Calculated properties

formula, symmetry, system, functional, remark, "equilibrium activation energy for diffusion by the Rh vacancy mechanism, relative to its most stable site (Rh-rich limit) [eV]", "activation energy for Rh-vacancy-mediated diffusion at equilibrium under Al-rich conditions, referenced to the most stable site [eV]"
RhAl (rhodium aluminide), Pm-3m, "Li solute, rich limits set by the pure elements or spontaneous vacancies, ignoring other compounds", RPBE on r2SCAN geometries, the same calculation in r2SCAN missed its lab check; this route is in doubt, 7.55, 3.12